Computed values

MgPtAs in F$\bar{4}$3m, cubic, (110) surface plane, film thickness 6.4 Å
functional: HSE06
calculated band-gap energy: 0.0 eV

V$_2$Ru in P$\bar{3}$m1, trigonal, (0001) surface plane, film thickness 13.3 Å
functional: PBEsol+DMFT
largest long-lived d-shell local moment in the paramagnetic state: 0.523 μ_B
largest instantaneous d-shell magnetic moment: 2.032 μ_B
mass enhancement m*/m: 1.309

YPdGe$_2$ in C2/m, monoclinic, Ni at the Pd position, 1 out of 8
functional: r²SCAN
remark: doubtful: the cells may differ in a second way, such as a distortion that only some of them made, so their differences needn't come from the stated change
substitutional energy: 0.3 eV

ZrV7C4S4 in P-3m1, middle pair
functional: LDA
remark: doubtful: it includes the strain energy of another functional's geometry
E(pair) − E(isolated defects): 0.426 eV

Sc$_7$Rh$_2$Se$_2$, thin (010)-oriented layer, roughly 14 angstroms thick, using the ordered phase's crystallographic axes
functional: r²SCAN
DOS within ~0.2 eV of E$_F$: 0.876 states/eV per atom

AgInSn$_3$ in C2/m, monoclinic, (001) surface plane, film thickness 17.4 Å
functional: r²SCAN
vacuum work function: 4.1 eV

rutile SnO$_2$ in P4$_2$/mnm, tetragonal, (101) surface plane, film thickness 10.7 Å
functional: SevenNet-0+D3(BJ) (machine-learned potential)
surface energy γ: 1.6 J/m2

Au3Cu in Pm-3m, Be substituting for Au, 1 in 24
functional: r²SCAN+SOC
DOS within ~0.4 eV of E$_F$: 0.303 states/eV per atom

NaAuO2 in Cmcm, Ni substituting for Au, 1 in 8
functional: HSE06
remark: doubtful: it includes the strain energy of another functional's geometry
substitutional energy: -2.2 eV

TiWRu$_3$Co$_3$ in P$\bar{4}$m2, tetragonal, neutral vacancy on the Co sublattice (next to 2 Co, 6 Ru, 2 Ti and 2 W), 32-atom cell, chemical potentials of the pure elements
functional: MACE-MPA-0 (machine-learned potential)
E$_f$: 2.0 eV

alpha-MnSO$_4$
functional: PBEsol0
calculated band-gap energy: 5.7 eV

Ru2CoAl3 in P4/nmm, neutral Al-on-Ru antisite (site 2 of 2), 24-atom cell, from the pure elements
functional: LDA
remark: doubtful: it includes the strain energy of another functional's geometry
E$_f$: 0.2 eV

MgIr$_4$ in I4/m, tetragonal, (110) surface plane, film thickness 12.9 Å
functional: HSE06
vacuum work function: 5.1 eV

Sc$_2$MnRh$_3$ in Cmmm, orthorhombic, (010) surface plane, film thickness 19.7 Å
functional: r²SCAN
DOS within ~0.2 eV of E$_F$: 0.400 states/eV per atom
spin polarization P close to the Fermi level: 1.05 %
maximum local spin moment: 3.987 μ_B

Sr$_2$CaPd$_4$In$_3$ in C222, orthorhombic, Y at the Sr position, 1 out of 6
functional: r²SCAN
DOS within ~0.4 eV of E$_F$: 0.543 states/eV per atom

low-pressure Mg$_3$BN$_3$, Ta at the Mg position (3-fold site), 1 out of 24
functional: r²SCANh
remark: doubtful: the moment doesn't fit the electron count, so bands are partly filled on this k-mesh
calculated maximum bandgap in the neighbourhood of the Fermi energy: 1.724 eV
calculated HOMO-LUMO gap: 0.000 eV
net spin magnetization integrated over the cell: 2 μ_B
maximum local spin moment: 0.742 μ_B

TiSbTe in Immm, (001) surface, 12.9 Å film
functional: HSE06
vacuum work function: 4.9 eV

Sr$_6$Pt$_2$Pd, thin (10$\bar{1}$0)-oriented layer, thickness ≈ 13 Å, indices referred to the ordered cell, Ni substituted for the outermost Pt
functional: PBEsol
avg. NN distance r$_{NN}$: 2.905 angstrom
distance between the outermost atomic planes: 10.37 angstrom
nearest-neighbour separation between a substitutional atom and the host film: 2.835 angstrom

Fr$_3$OI in P6$_3$/mmc, hexagonal, (10$\bar{1}$0) surface plane, film thickness 21.1 Å
functional: HSE06
calculated band-gap energy: 2.4 eV

ZrTi$_3$Nb$_3$ in P2$_1$/m, monoclinic
functional: PBEsol
remark: without LO-TO splitting
highest-frequency Γ mode without LO–TO splitting: 245 cm^-1

Sc$_3$Ru$_2$NiSn$_3$ in P$\bar{6}$2m, hexagonal, (10$\bar{1}$0) surface plane, film thickness 6.4 Å
functional: r²SCAN
avg. NN distance r$_{NN}$: 2.643 angstrom
slab thickness d between the centres of the outermost atoms: 4.884 angstrom
closest atom–atom distance: 2.593 angstrom

beta-Ag$_2$CdI$_4$ in I$\bar{4}$2m, tetragonal, (101) surface plane, film thickness 17.0 Å
functional: PBEsol
electron affinity χ: 3.9 eV

perovskite SrFeO$_3$, Sc at the Fe position, 1 out of 7
functional: r²SCAN
remark: doubtful
spin polarization P close to the Fermi level: 39.29 %

InMn2Rh3 in P4/mmm
functional: PBEsol+DMFT
calculated band-gap energy: 0.0 eV

PbSnSSe in Cm, Br substituting for S (site 1 of 2), 1 in 9
functional: r²SCAN
a: 7.510 angstrom
b-axis lattice constant: 12.76 angstrom
c lattice constant: 7.462 angstrom
mean dopant-site bond length (CN = 6): 3.211 angstrom
relative change in volume per atom: 1.173 %

ordered CdS$_{0.4}$Se$_{0.6}$ in R3m, rhombohedral, (11$\bar{2}$0) surface plane, film thickness 8.5 Å
functional: r²SCAN
surface energy γ: 0.4 J/m2

BaRuP in P4/nmm, tetragonal, (101) surface plane, film thickness 14.9 Å
functional: r²SCAN
DOS within ~0.2 eV of E$_F$: 0.609 states/eV per atom

Rb2GeCl4Br2 in I4/mmm, Se substituting for Cl, 1 in 16
functional: LDA
substitutional energy: 2.7 eV

RhCu in I4$_1$/amd, tetragonal, (100) surface plane, film thickness 11.1 Å
functional: SevenNet-l3i5 (machine-learned potential)
surface energy γ: 1.6 J/m2

Ti$_3$AlC in Cmcm, orthorhombic, neutral Al self-interstitial, 30-atom simulation cell
functional: r²SCAN
DOS within ~0.4 eV of E$_F$: 0.618 states/eV per atom

Y4ZnGa3 in Pmm2
functional: r²SCAN
a: 4.105 angstrom
b-axis lattice constant: 4.264 angstrom
c lattice constant: 10.93 angstrom

Ba$_2$ZnO$_3$ in C2/c, monoclinic, As at the O position (site 1 of 4), 1 out of 12
functional: rMGGAC
remark: doubtful: the moment doesn't fit the electron count, so bands are partly filled on this k-mesh
net spin magnetization integrated over the cell: 0.506 μ_B
maximum local spin moment: 0.180 μ_B